Computed values

K2NaBi in F-43m, on the lattice of K2NaSb
functional: HSEsol
calculated band gap: 0.7 eV

cubic CaYRh2 in Fm-3m, no. 225
functional: r²SCAN+SOC
electronic density of states near the Fermi level (within about 0.2 eV): 0.351 states/eV per atom
mean Fermi velocity ⟨v_F⟩: 8.125 10⁵ m/s